Compound	Space group	System	Functional	Remark	Result
amorphous In-Zn oxide (In:Zn = 1:3)	-	O atom (bonded to 2 In and 2 Zn; 3.42 Å from the defect) at an O vacancy holding one H (charge -1; as H on metal; the missing O was bonded to 1 In and 3 Zn; nearest metals Zn at 1.5 Å, Zn at 2.0 Å, Zn at 2.1 Å, In at 2.1 Å and In at 3.5 Å)	HSE06 on r²SCAN geometries	such values missed their lab check; a learned potential made the glass; it may ionize in a larger cell; metals trap two of the electrons, and in HSE06 such forms are almost never as stable as charge +1	¹⁷O C_Q -1.58 MHz
amorphous Si28B6P4O75 (BPSG, 3 B : 2 P : 14 Si)	-	reaction B-O + HF → B-F + H-O of one molecule with one B-O bond, at the bond with the lowest-energy activated complex found	r²SCAN+rVV10	barely checked against measurements; the glass is a bond-switching model; probably about 0.2 eV too low, to judge by coupled cluster on molecules; the molecule may have easier ways to react; the attacked bond doesn't fully break	ETS − E(lowest state of the molecule beside the bond) 1.01 eV
reaction Co(Me-amd)2* → Co(CH3NC(CH3)NCH2)(Me-amd)* + H* on Al/Co-terminated CoAl(110)	-	Me-amd: N,N'-dimethylacetamidinate	rev-vdW-DF2	this method missed its lab check	forward activation barrier from the adsorbed reactant 0.55 eV; transition-state energy referenced to the vapour-phase reactant -3.13 eV
hexagonal La2O3	-	Ni interstitial migration, path: the lowest for long-range travel within one plane, charge 0	HSE	not checked against measurements	migration energy 0.77 eV; ΔVm (> 0 if the migration barrier rises under compression) -4.7 Å3; slope of migration energy vs. tensile biaxial strain in the (001) plane 156 meV/%; minimum strain derivative of the migration barrier over orientations, uniaxial stress along [100] (tensile strain positive) -7 meV/%; (∂Em/∂ε)_max over orientations, uniaxial stress along [100], tension positive 61 meV/%
SiMe3Cl adsorbed on amorphous InGaZnO4 with 6.9 OH per nm²	-	coverage 0.86 per nm², reacted: split into SiC3H9 (on O) and Cl (on In), 1 Si-Cl bond opened	ωB97M-V//r²SCAN+rVV10	not checked against measurements; one small patch, and a learned potential made the glass; the surface is metastable, as it has a lower form; other products may be lower	energy of reactive adsorption from the gas phase, negative for exothermic adsorption -1.84 eV
the gas-phase dissociative electron attachment e⁻ + Mo(NMe2)3 → Mo(NMe2)2⁻ + NMe2	-	-	ωB97M-V//ωB97X-D3(BJ)	not checked against measurements	thermochemical reaction threshold ΔE(0 K) 2.55 eV
reaction Mo((CH3)3CN)2(N(CH3)2)2(g) + 2 BH3(g) → Mo(s) + 2 BH2N(CH3)2(g) + 8/3 CH3CHCH2(g) + 2 H2(g) + N2(g)	-	-	r²SCAN+rVV10//rev-vdW-DF2	this method missed its lab check, putting depositions too far uphill	electronic energy of reaction -0.60 eV; ΔrG at 200 °C, pi = 1 bar for every gas -4.28 eV; ΔrG at 300 °C, pi = 1 bar for every gas -4.96 eV; ΔrG at 400 °C, pi = 1 bar for every gas -5.64 eV
3C-SiC	F-43m	Ag migration by the interstitial mechanism, path: the lowest for long-range travel, charge +1	r²SCAN	a rival form or path lies close; not checked against measurements	lowest principal component of the activation elastic dipole tensor, transition state minus the orientation average of the ground state (positive if the crystal expands) -12.4 eV; intermediate principal value of the saddle-point elastic dipole tensor relative to the orientation-averaged ground state (positive = expansive) -4.9 eV; highest principal value of the activation elastic dipole tensor (saddle point minus orientation-averaged ground state, positive for expansion) 21.0 eV
2H-MoTe2	#194	point defect H_Te	DD-RSH-CAM	this method missed its lab check	highest stable defect charge state 1 e; lowest value of q among the stable charge states -1 e
the gas-phase reaction Pd(hfac)2 + NH3 → Pd(NH2)(hfac) + Hhfac	-	hfac: hexafluoroacetylacetonato	PBE0-D3(BJ)	not checked against measurements	ΔH_298K for the reaction 163.2 kJ/mol; ΔS(298 K, 1 bar) for the reaction 75 J/(mol K)
corundum-type Ga2O3	-	point defect As_Ga, +2 charge state, excluding phonon scattering by free carriers, isotropic average	r²SCAN + T-matrix and Boltzmann transport	this method missed its lab check on dopants that give free carriers; the defect's scattering is probably a little low	critical defect density nc for a 10% loss of lattice thermal conductivity (LTC) at 300 K 1.9e+20 cm^-3
a-In-Ga-O (cation ratio In:Ga = 1:5)	-	In atom (neighbours O at 2.12, 2.14, 2.17, 2.24 and 2.45 Å; nearest metal Ga at 3.09 Å; 2.21 Å from the defect) with the most spin in its sphere at an O vacancy (charge +1; the missing O was bonded to 2 In and 2 Ga; nearest metals Ga at 2.1 Å, In at 2.2 Å, In at 2.2 Å, Ga at 2.6 Å and Ga at 3.1 Å)	r²SCAN	not checked against measurements; a learned potential made the glass; this method's Ga and In couplings were 30 to 70% too small in two measured radicals; the isotropic part lacks core polarization; this form is never the stable one in HSE06	isotropic hyperfine constant A_iso of ¹¹⁵In 2028 MHz; principal ¹¹⁵In hyperfine coupling constant of least magnitude 1988 MHz; principal hyperfine parameter Aii of ¹¹⁵In (second largest in magnitude) 1989 MHz; principal value of A(¹¹⁵In) with the largest magnitude 2106 MHz
hydroxylated α-Al2O3(0001) surface with 15.3 bridging OH groups per nm²	-	Si atom (in ClH2Si; bonded to 2 H and Cl, and to O of the surface) of the adsorbed product of the step O-H* + SiH2Cl2 → O-SiH2Cl* + HCl, adsorbate coverage of 0.73 per nm²	r²SCAN ΔSCF on r²SCAN+rVV10 geometries	its lab check passed, but had no case like this; the product may have lower forms	Si 2p3/2 core-electron binding energy (CEBE) from the adsorbate-free substrate's vacuum level on a scale anchored to one measured line 106.39 eV
Ag2BiO3	#52	r2SCAN-relaxed structure, a < b < c	r²SCAN	its Fermi surface is small, so slight doping could change this greatly	areal ballistic conductance for transport normal to the (111) plane 0.0439 ×10¹⁵ S/m²
cleavage of the Ga(OH)–OH bond in gas-phase Ga(OH)2	-	-	PBE0-D3(BJ)//ωB97X-D3(BJ)	not checked against measurements	bond dissociation energy at 0 K 2.13 eV
dissociative electron attachment to gas-phase HfS yielding S⁻ and Hf	-	-	r²SCAN-D4//ωB97X-D3(BJ)	not checked against measurements; includes a large, rough spin-orbit shift; an atom's spin-orbit lowering may be too small	thermochemical reaction threshold ΔE(0 K) 3.72 eV
polar Pca2₁ phase of Hf0.5Zr0.5O2 with 6.25 cat.% Sc and 6.25 cat.% Ta	-	zero stress, one Hf14Zr14Sc2Ta2O64 special quasirandom structure (SQS)	HSE	-	mean static relative permittivity at constant strain 23.1; long-axis (a) static dielectric constant, strain-clamped 20.0; κ along b (static, fixed strain) 25.1; εc at fixed strain (static, polar axis) 24.1
beta-Si3N4	-	Ge_Si-C_N pair, q = -1, 3-fold coordinated N site, host N–Si bond lengths 1.73–1.74 Å	r²SCAN	such values missed their lab check	N 1s EB(defective) − EB(pristine) in the initial-state picture for an atom 3.7 Å from the defect centre -0.64 eV
adlayer of cod on Al-terminated θ-CuAl2(001)	-	1.46 nm² cell, cod: 1,5-cyclooctadiene	RPBE//rev-vdW-DF2	not checked against measurements; the surface itself rearranges; a forced packing, past saturation	coverage-averaged adsorption energy at 4.1/nm², per adsorbate, negative when stable 1.54 eV; coverage-averaged adsorption energy at 4.8/nm², per adsorbate, negative when stable 3.04 eV
the gas-phase protolysis SiHCl3 + HCl → SiCl4 + H2	-	-	transition-state theory with Eckart tunneling on PW6B95-D3(BJ)//ωB97X-D3(BJ)	the same calculation in ωB97M-V missed its lab check on rates	log₁₀ of the second-order rate constant (cm³ molecule⁻¹ s⁻¹) in the infinite-pressure limit at 100 °C -36.9; log₁₀ of the second-order rate constant (cm³ molecule⁻¹ s⁻¹) in the infinite-pressure limit at 200 °C -31.8; log₁₀ of the second-order rate constant (cm³ molecule⁻¹ s⁻¹) in the infinite-pressure limit at 300 °C -28.5; log₁₀ of the second-order rate constant (cm³ molecule⁻¹ s⁻¹) in the infinite-pressure limit at 400 °C -26.1
gas-phase EI fragmentation TiF2(OH) + e⁻ → [TiF(OH)]⁺ + F + 2e⁻	-	-	B2GP-PLYP-D3(BJ)//ωB97X-D3(BJ)	not checked against measurements	thermochemical reaction threshold ΔE(0 K) 13.63 eV
monoclinic P21/c HfO2 co-doped with Y (12.5%) and Ta (12.5%) on the cation sublattice	-	zero stress, one Hf24Y4Ta4O64 special quasirandom structure (SQS)	HSE06 on r²SCAN+rVV10 geometries	not checked against measurements	energy above the polar orthorhombic phase (Pca2_1) -48.8 meV per formula unit
GaAs	P63mc	I1 stacking fault on (0001)	HSE06 on r²SCAN geometries	not checked against measurements	planar fault energy -24.8 mJ/m²
amorphous multicomponent oxide with In, Ga and Zn cations in a mole ratio of 3:1:2	-	O atom (bonded to 2 In, 1 Ga and 1 Zn at 1.85 to 2.34 Å), defect-free, melt-quenched sample 6	r²SCAN	such values missed their lab check; a learned potential made the glass	¹⁷O C_Q -2.20 MHz; EFG asymmetry parameter η 0.24
prereaction complex for HfI4(g) + Si(CH3)(OSiH3)3(g) → Hf(CH3)I3(g) + SiI(OSiH3)3(g)	-	singlet; second reactant: a molecular model of a methyl; surface modeled: a low-k organosilicate	ωB97X-D3(BJ)	-	S − S(separated reactants) at 298 K and 1 bar -197.3 J/(mol K); d(Hf–O) of the additional bond between the reactants 2.24 angstrom; Hf–O Mayer BO (additional inter-reactant bond) 0.35; Hirshfeld group charge Q of the atoms originating from the first reactant -0.10 e
clean (110) surface of tungsten	-	C atom (bonded to 3 H and N; one of 4 alike) of intact adsorbed SiMe2(NMe2)2, adsorbate coverage of 0.88 per nm²	r²SCAN ΔSCF on r²SCAN+rVV10 geometries	its lab check passed, but had no case like this; at best metastable, as a reacted form is lower	EB(C 1s) (EF = 0, calibrated to one experimental line) 285.96 eV
rutile-type TiO2 with 1 Hf substituted for Ti per 8 formula units	-	(110) thin film at an equibiaxial strain of -2%, C2/m phase, axes of the rutile prototype with a ≤ b	r²SCAN+rVV10	not checked against measurements; for one orientation of the dopants	length of lattice vector a 4.601 angstrom; lattice constant b 4.601 angstrom; lattice parameter c 2.927 angstrom; volume per formula unit 30.98 Å3; greatest deviation of any interaxial angle from 90° 1.3 deg
aqueous binding of C6H4O2²⁻ to [Ni(H2O)6]²⁺ yielding [Ni(C6H4O2)(H2O)4] + 2 H2O	-	ligand, in any protonation state: catecholate	PBE0-D3(BJ)/SMD//B3LYP-D4 with no outer waters	the same calculation in ωB97M-V/SMD missed its lab check; the method's mean absolute error on like measurements is 8.8 log units; a structure keeps a stray imaginary mode	log10 of the complex formation constant at 25 °C 25.5
PH3 adsorbed on Rh(111)	-	-	detailed balance with unit sticking on optB88-vdW//rev-vdW-DF2	the same calculation in rev-vdW-DF2 missed its lab check on binding energies	log10 k_des (s⁻¹) at 200 °C -1.6; log10 k_des (s⁻¹) at 300 °C 1.3; log10 k_des (s⁻¹) at 400 °C 3.3
CoSi2	#225	suspended (111)-oriented film, 1.74 nm in thickness,, atomic layers: 17, termination: Si on both faces, as-cut spacing to next Si layer: 1.53 Å, temperature: 300 K, transport direction: [1-21]	RPBE on rescaled r²SCAN geometries	not checked against measurements	ballistic conductance divided by width (Gb/W) 16.3 G₀/nm; ballistic electrical conductance divided by cross-section area 0.715 ×10¹⁵ S/m²; per-area ballistic conductance ratio (G/A)/(G/A)_bulk 0.896; CRTA conductivity divided by the bulk value at identical τ 0.767
amorphous multicomponent oxide with In, Ga and Zn cations in a mole ratio of 10:1:1	-	In atom (bonded to 4 O; 2.97 Å from the defect) at interstitial H (charge -1; as a hydroxyl; nearest metals Zn at 2.5 Å, In at 2.6 Å, In at 2.6 Å, In at 3.0 Å and In at 3.3 Å)	r²SCAN	such values missed their lab check, which had only other elements; a learned potential made the glass; it may ionize in a larger cell; metals trap two of the electrons, and in HSE06 such forms are almost never as stable as charge +1	indium-115 quadrupolar coupling C_Q -261 MHz; EFG asymmetry parameter η 0.81
a-Ga-Zn-O (cation ratio Ga:Zn = 2:1)	-	O atom (bonded to 3 Ga and 1 Zn; 2.94 Å from the defect) at an O vacancy holding one H (charge +1; as H on metal; the missing O was bonded to 2 Ga and 2 Zn; nearest metals Ga at 1.8 Å, Zn at 2.1 Å, Ga at 2.4 Å, Zn at 2.6 Å and Ga at 3.4 Å)	HSE06 on r²SCAN geometries	such values missed their lab check; a learned potential made the glass	¹⁷O C_Q -3.11 MHz